First-principles data

When CH3CH2I* → CH2CH2I* + H* on Ru(0001) precovered with 2.9 PF3/nm² (slab cell with a surface area of 1.02 nm²) is calculated with harmonic transition-state theory on optB88-vdW//rev-vdW-DF2 (remark: the same calculation in rev-vdW-DF2 missed its lab check on clean surfaces' barriers; any barrier to entering the layer is left out), the common logarithm of the reaction probability per surface collision from the gas phase at 300 °C, layer blocking not included is 0.0. We ran harmonic transition-state theory on RPBE//rev-vdW-DF2 on CH3OH* → CH3O* + H* on Mo(110) precovered with 1.7 C6H6/nm² (slab cell with a surface area of 1.75 nm²) (remark: any barrier to entering the layer is left out) and found that its common logarithm of the reaction probability per surface collision from the gas phase at 300 °C, layer blocking not included is -6.5. We ran harmonic transition-state theory on rev-vdW-DF2 on Si3H8* → SiH3SiH2SiH2* + H* on F-precovered, Si-terminated Mo3Si(110) (14.8 F/nm²) (slab cell with a surface area of 1.35 nm²) (remark: this method missed its lab check on clean surfaces' barriers; the layer has a lower arrangement that the search missed; the surface itself rearranges; counts from the reactant's rearranged layer; the top may be too high, as its layer is in a higher form than the reactant's; may include a further rebuilding of the surface; any barrier to entering the layer is left out) and found that its common logarithm of the reaction probability per surface collision from the gas phase at 300 °C, layer blocking not included is -6.9. We ran harmonic transition-state theory on RPBE//rev-vdW-DF2 on Al–CH3CH(CH2)CH3 bond scission in adsorbed Al(CH3CH(CH2)CH3)2(EtCp) giving Al(CH3CH(CH2)CH3)(EtCp)* + CH3CH(CH2)CH3* on NiAl(100) with Al termination (remark: no saddle was found on the path) and found that its log10 of the reactive sticking probability at 300 °C is -2.9.